Simulation summary

- Ti6RhGa (F4132): DFT (r2SCAN) calculated bandgap 0.00 eV